Formula  Symmetry  Method  Result
orthorhombic Na3ZrF8 (sodium zirconium fluoride)  Cmcm, no. 63  r2SCAN meta-GGA  electrons per atom (filled shells, Zr 4d) 1.5; band centre from the valence band top (filled shells, Zr 4d) -2.02 eV; electrons per atom (filled shells, F 2p) 5.6; band centre from the valence band top (filled shells, F 2p) -0.97 eV
RbU2O6  Imma  r2SCAN+U  electrons per atom (filled shells, O 2p) 4.6; band centre from the valence band top (filled shells, O 2p) -2.92 eV
orthorhombic Y3Pd4Ge4 (yttrium palladium germanide)  Immm, no. 71  r2SCAN meta-GGA  electrons per atom (filled shells, Y 4d) 1.9; band centre from the Fermi level (filled shells, Y 4d) -2.47 eV; electrons per atom (filled shells, Pd 4d) 9.3; band centre from the Fermi level (filled shells, Pd 4d) -3.63 eV; electrons per atom (filled shells, Ge 4s) 1.4; band centre from the Fermi level (filled shells, Ge 4s) -9.12 eV
monoclinic BaCo2P2O8  P21/c, no. 14  r2SCAN+U  electrons per atom (filled shells, Ba 5p) 6.0; band centre from the valence band top (filled shells, Ba 5p) -10.93 eV; electrons per atom (filled shells, Co 3d) 7.2; band centre from the valence band top (filled shells, Co 3d) -2.39 eV; electrons per atom (filled shells, P 3p) 1.0; band centre from the valence band top (filled shells, P 3p) -5.63 eV
orthorhombic CaAcAl3O7 (calcium actinium aluminum oxide)  Cmm2, no. 35  r2SCAN meta-GGA  electrons per atom (filled shells, O 2p) 5.2; band centre from the valence band top (filled shells, O 2p) -1.85 eV
HfAl4C4  P-3m1  r2SCAN meta-GGA  electrons per atom (filled shells, Hf 5d) 2.7; electrons per atom (filled shells, Al 3p) 1.5; electrons per atom (filled shells, C 2p) 3.8; band centre from the Fermi level (filled shells, C 2p) -2.93 eV
monoclinic Cs6TeI2Br2  C2/m, no. 12  r2SCAN+rVV10  electrons per atom (filled shells, I 5p) 5.8; band centre from the valence band top (filled shells, I 5p) -2.25 eV; electrons per atom (filled shells, Br 4p) 5.8; band centre from the valence band top (filled shells, Br 4p) -2.77 eV
monoclinic PdCu2AgAu intermetallic  C2/m, no. 12  r2SCAN meta-GGA  electrons per atom (filled shells, Au 5d) 9.8; band centre from the Fermi level (filled shells, Au 5d) -4.64 eV
monoclinic RaCrN3 (radium chromium nitride)  P21/m, no. 11  r2SCAN meta-GGA  electrons per atom (filled shells, Cr 3d) 4.5; band centre from the Fermi level (filled shells, Cr 3d) -3.41 eV; electrons per atom (filled shells, N 2p) 3.7; band centre from the Fermi level (filled shells, N 2p) -5.04 eV
monoclinic Cs2BaPbBr6 (cesium barium lead bromide)  P21/c, no. 14  r2SCAN+rVV10  electrons per atom (filled shells, Cs 5p) 6.0; band centre from the valence band top (filled shells, Cs 5p) -6.82 eV; electrons per atom (filled shells, Ba 5p) 6.0; band centre from the valence band top (filled shells, Ba 5p) -11.39 eV; electrons per atom (filled shells, Pb 6s) 2.0; band centre from the valence band top (filled shells, Pb 6s) -6.08 eV
tetragonal Ti3Co2Ni intermetallic  P4/mmm, no. 123  r2SCAN meta-GGA  electrons per atom (filled shells, Ti 3d) 2.9; band centre from the Fermi level (filled shells, Ti 3d) -2.37 eV; electrons per atom (filled shells, Co 3d) 7.8; band centre from the Fermi level (filled shells, Co 3d) -2.72 eV; electrons per atom (filled shells, Ni 3d) 8.8; band centre from the Fermi level (filled shells, Ni 3d) -2.62 eV
monoclinic AgCsP2O6  P21/c, no. 14  r2SCAN meta-GGA  electrons per atom (filled shells, O 2p) 5.0; band centre from the valence band top (filled shells, O 2p) -4.01 eV
monoclinic Pd3CuSb (palladium copper antimonide)  P21/m, no. 11  r2SCAN meta-GGA  electrons per atom (filled shells, Pd 4d) 9.4; band centre from the Fermi level (filled shells, Pd 4d) -3.04 eV; electrons per atom (filled shells, Cu 3d) 9.8; band centre from the Fermi level (filled shells, Cu 3d) -2.49 eV; electrons per atom (filled shells, Sb 5s) 1.6; band centre from the Fermi level (filled shells, Sb 5s) -10.28 eV
trigonal BaMnSnF6 (barium manganese tin fluoride)  P3, no. 143  r2SCAN+U  electrons per atom (filled shells, Sn 5p) 0.8; band centre from the valence band top (filled shells, Sn 5p) -3.85 eV; electrons per atom (filled shells, F 2p) 5.7; band centre from the valence band top (filled shells, F 2p) -3.79 eV
tetragonal Y2Cu3ZnGa4 intermetallic  P-4m2, no. 115  r2SCAN meta-GGA  electrons per atom (filled shells, Ga 4s) 1.2; band centre from the Fermi level (filled shells, Ga 4s) -6.70 eV; electrons per atom (filled shells, Ga 4p) 2.7; band centre from the Fermi level (filled shells, Ga 4p) -2.84 eV
Pd14PtZn  P4/mmm  r2SCAN meta-GGA  electrons per atom (filled shells, Pd 4d) 9.3; band centre from the Fermi level (filled shells, Pd 4d) -2.59 eV; electrons per atom (filled shells, Pt 5d) 8.9; band centre from the Fermi level (filled shells, Pt 5d) -3.07 eV; electrons per atom (filled shells, Zn 3d) 10; band centre from the Fermi level (filled shells, Zn 3d) -6.94 eV
triclinic C24H32Cl12N6O2Pd3  P-1, no. 2  r2SCAN+rVV10  electrons per atom (filled shells, C 2p) 2.6; band centre from the valence band top (filled shells, C 2p) -6.00 eV; electrons per atom (filled shells, O 2p) 4.7; band centre from the valence band top (filled shells, O 2p) -4.81 eV; electrons per atom (filled shells, Cl 3p) 5.5; band centre from the valence band top (filled shells, Cl 3p) -2.38 eV
monoclinic AgAu3Ga intermetallic  P21/m, no. 11  r2SCAN meta-GGA  electrons per atom (filled shells, Ag 4d) 9.8; band centre from the Fermi level (filled shells, Ag 4d) -4.81 eV; electrons per atom (filled shells, Au 5d) 9.7; band centre from the Fermi level (filled shells, Au 5d) -4.60 eV; electrons per atom (filled shells, Ga 4s) 1.3; band centre from the Fermi level (filled shells, Ga 4s) -6.69 eV
tetragonal Ti6FeNi intermetallic  I4/mmm, no. 139  r2SCAN meta-GGA  electrons per atom (filled shells, Ti 3d) 3.0; band centre from the Fermi level (filled shells, Ti 3d) -1.38 eV; electrons per atom (filled shells, Fe 3d) 7.0; band centre from the Fermi level (filled shells, Fe 3d) -1.82 eV; electrons per atom (filled shells, Ni 3d) 8.8; band centre from the Fermi level (filled shells, Ni 3d) -2.75 eV
Ir2GaAl3  Pmc21  r2SCAN meta-GGA  electrons per atom (filled shells, Al 3p) 2.1; band centre from the Fermi level (filled shells, Al 3p) -4.41 eV
Y2ScIn  Imm2  r2SCAN meta-GGA  electrons per atom (filled shells, Y 4d) 2.1; band centre from the Fermi level (filled shells, Y 4d) -1.21 eV; electrons per atom (filled shells, Sc 3d) 1.7; band centre from the Fermi level (filled shells, Sc 3d) -0.94 eV; electrons per atom (filled shells, In 5s) 1.2; band centre from the Fermi level (filled shells, In 5s) -5.81 eV
Cs3BeBr5  I4/mcm  r2SCAN+rVV10  electrons per atom (filled shells, Cs 5p) 6.0; band centre from the valence band top (filled shells, Cs 5p) -6.56 eV; electrons per atom (filled shells, Br 4p) 5.6; band centre from the valence band top (filled shells, Br 4p) -1.09 eV
orthorhombic ScHf2Pd4Si4 (scandium hafnium palladium silicide)  Immm, no. 71  r2SCAN meta-GGA  electrons per atom (filled shells, Sc 3d) 1.9; band centre from the Fermi level (filled shells, Sc 3d) -1.96 eV; electrons per atom (filled shells, Hf 5d) 3.1; band centre from the Fermi level (filled shells, Hf 5d) -2.96 eV; electrons per atom (filled shells, Pd 4d) 9.2; band centre from the Fermi level (filled shells, Pd 4d) -4.23 eV
triclinic C2H12N2O7P2  P-1, no. 2  r2SCAN+rVV10  electrons per atom (filled shells, C 2p) 2.9; band centre from the valence band top (filled shells, C 2p) -4.37 eV; electrons per atom (filled shells, H 1s) 0.5; band centre from the valence band top (filled shells, H 1s) -5.71 eV; electrons per atom (filled shells, P 3p) 1.1; band centre from the valence band top (filled shells, P 3p) -5.00 eV